| compound | system | method | remark | result |
|---|---|---|---|---|
| H-passivated Si(100)-2×1 surface made up of H–Si–Si–H dimers | band of the skeletal bend at N bonded to two C and Hf (mixed with the skeletal bend at Hf bonded to five C, two N and Si; motion of the slab's own bonds; 2 modes per cell) at the reacting site after the step Si-H* + HfCp(NMe2)3 → Si-Hf(C5H5)(NMe2)2* + HNMe2, 1.2 nm² cell | PBEsol | not checked against measurements; the product may have lower forms; less sure, as it couples to atoms that were held; rough, from few k-points | IR intensity per cell summed over both in-plane directions 14 km/mol |
| a-SiO2 surface at a coverage of 4.1 OH/nm² | band of the rock of CH2 bonded to C and N (mixed with the rock of CH3 bonded to C; the lower in wavenumber of 2 such; 3 modes per cell) at the reacting site before the step O-H* + O-Hf(NEtMe)3* → (O)2Hf(NEtMe)2* + HNEtMe (earlier: Hf(NEtMe)4 binds at O-H and loses NEtMe as HNEtMe), 1.5 nm² cell | rev-vdW-DF2 | not checked against measurements; one small patch, and a learned potential made the glass | out-of-plane IR intensity per cell 1.6 km/mol |